Simulation summary

r2SCAN meta-GGA gives a neutral Va_Cd center (next to 2 S and 2 Te) in ordered CdS0.75Te0.25 [P-4m2] (periodic cell with 32 atoms) (remark: doubtful: the moment doesn't fit the electron count, so bands are partly filled on this k-mesh) a total spin magnetic moment of the cell of 0.705 μ_B and a largest local magnetic moment (spin contribution) of 0.179 μ_B.
r2SCAN+rVV10 gives P substituting for O in α-cristobalite GeO2 [P41212] (1 in 16) a total spin magnetic moment of the cell of 1 μ_B and a largest local magnetic moment (spin contribution) of 0.474 μ_B.
DFT (PBEsol) predicts that a neutral Va_Pd center in CmPd3 [Pm-3m] (periodic cell with 32 atoms) has a total spin magnetic moment of the cell of 0.000 μ_B and a largest local magnetic moment (spin contribution) of 6.611 μ_B.
r2SCAN meta-GGA predicts that a neutral N-on-C antisite in Cs2FeNiC6N6 [Fm-3m] (32-atom cell) has a total spin magnetic moment of the cell of 3 μ_B and a largest local magnetic moment (spin contribution) of 1.712 μ_B.